First-principles data

| crystal | symmetry | system | theory | remark | result |
|---|---|---|---|---|---|
| Cs2AsPS6 | Imm2 | - | AM05 | doubtful: it includes the strain energy of another functional's geometry | ΔH_f -0.58 eV atom⁻¹ |
| Ru2NiAl2 | I4mm | (110) surface, 4.2 Å film | HSE12 | - | calculated band gap 0.00 eV |
| CsCuF3 | I4/mcm | - | r2SCAN | - | average volume per atom 16.4 Å³/atom |
| Zr5Zn4Ga | P4/mmm | (110) surface, 8.7 Å film | SG4 | doubtful: it includes the strain energy of another functional's geometry | surface energy per unit area 1.79 J/m2 |